compound; functional; result
Si/Si0.9375Ge0.0625 on Si0.6875Ge0.3125(001); HSE06 + SOC; "electron barrier from the first layer into the second 0.0462 eV; hole barrier from the first layer into the second -0.0289 eV; theoretical first layer's gap 0.918 eV; theoretical second layer's gap 0.935 eV"
In0.4375Ga0.5625As/In0.4375Al0.5625As on In0.9375Al0.0625P(001); HSE06 + SOC; "electron barrier from the first layer into the second 0.582 eV; hole barrier from the first layer into the second 0.314 eV; theoretical first layer's gap 0.677 eV; theoretical second layer's gap 1.57 eV"
SiGe (71.875% Ge)/SiSn (9.375% Sn) interface on Ge(001); HSE06 + SOC; "electron barrier from the first layer into the second -0.468 eV; theoretical first layer's gap 0.774 eV"
ZnS/ZnS0.75Te0.25 on ZnS0.6875Se0.3125(001); HSE06 + SOC; "electron barrier from the first layer into the second -0.0537 eV; hole barrier from the first layer into the second -0.924 eV; theoretical first layer's gap 3.26 eV; theoretical second layer's gap 2.28 eV"